Compound, Symmetry, System, experiment, Method, Remark, Surface energy γ [J m-2]
orthorhombic Se (selenium), "Cmcm, #63", "(010) surface, 7.8 Å slab", Se (P3121): mean surface energy = 0.291 J/m² (sessile drop), DFT-PBEsol, -, 0.5
monoclinic UAg₂Tl₂Se₄, "C2/m, #12", "(010) surface, 6.3 Å slab", -, PET-OMat-S (machine-learned potential), -, 0.4
Hg3ZnTe4, R3m, "(11-20) surface, 9.1 Å film", -, N12, doubtful: it includes the strain energy of another functional's geometry, 0.1
rhombohedral Mg₂CdZnTe₄, "R3m, #160", "(112̄0) surface, 9.0 Å slab", -, r2SCAN+SOC, doubtful: it includes the strain energy of another functional's geometry, 0.3
tetragonal ordered Zr₀.₅Ti₀.₅N, "I4₁/amd, #141", "(001) surface, 8.8 Å slab", -, DFT-HSE06, doubtful: it includes the strain energy of another functional's geometry, 1.5
Ca3Sn, P63/mmc, "(10-10) surface, 12.3 Å film", -, DFT-r2SCAN, -, 0.7
rhombohedral NaAcPo₂, "R3̄m, #166", "(112̄0) surface, 12.0 Å slab", -, optPBE-vdW, doubtful: it includes the strain energy of another functional's geometry, 0.6
monoclinic BaAgInP₂, "C2/m, #12", "(100) surface, 12.9 Å slab", -, DFT-r2SCAN, -, 0.4
orthorhombic ordered Sr₀.₅Ca₁.₅Ge, "Pmc2₁, #26", "(110) surface, 12.8 Å slab", -, r2SCAN+rVV10, -, 0.9
tetragonal InSn, "I4₁/amd, #141", "(110) surface, 3.4 Å slab", -, DFT-r2SCAN, -, 0.5
orthorhombic TiV₅, "Cmmm, #65", "(100) surface, 8.6 Å slab", -, PET-OMat-S (machine-learned potential), -, 2.1
RbK2H2F, I4/mmm, "(110) surface, 11.2 Å film", -, SevenNet-0 (machine-learned potential), -, 0.1
tetragonal Ba₉Ga₄, "I4/m, #87", "(110) surface, 9.4 Å slab", -, DFT-r2SCAN, -, 0.5
orthorhombic Rb₂CuCl₂Br₂, "Cmce, #64", "(001) surface, 10.7 Å slab", -, DFT-r2SCAN, -, 0.2
monoclinic AgInSn₃, "C2/m, #12", "(110) surface, 12.7 Å slab", -, DFT-HSE06, doubtful: it includes the strain energy of another functional's geometry, 0.4
rhombohedral Pb₄SnSeTe₄, "R3̄m, #166", "(112̄0) surface, 9.0 Å slab", -, DFT-r2SCAN, -, 0.3
Rb4PtAs2, R-3m, "(11-20) surface, 5.8 Å film", -, DFT-HSE06, doubtful: it includes the strain energy of another functional's geometry, 0.2
rhombohedral NaZrS₂, "R3̄m, #166", "(112̄0) surface, 9.1 Å slab", -, PET-OMat-S (machine-learned potential), -, 0.7
tetragonal Cd₄MnS₄Se, "I4̄, #82", "(100) surface, 9.2 Å slab", -, MACE-MPA-0 (machine-learned potential), -, 0.6
hexagonal HfNi₆Ge₆, "P6/mmm, #191", "(101̄1) surface, 7.6 Å slab", -, vdW-DF-cx, doubtful: it includes the strain energy of another functional's geometry, 1.6
hexagonal Zr₃RhPd₂Al₃, "P6̄2m, #189", "(101̄0) surface, 18.5 Å slab", -, DFT-HSE06, doubtful: it includes the strain energy of another functional's geometry, 2.0
monoclinic SrIrO₄, "C2/c, #15", "(001) surface, 5.1 Å slab", -, MACE-MPA-0 (machine-learned potential), -, 0.5
tetragonal ordered Ba₀.₇₅Ca₀.₂₅, "P4/mmm, #123", "(110) surface, 16.9 Å slab", -, r2SCAN+SOC, -, 0.4
monoclinic Ag₃Al₇, "C2/m, #12", "(110) surface, 5.8 Å slab", -, DFT-HSE06, doubtful: it includes the strain energy of another functional's geometry, 0.7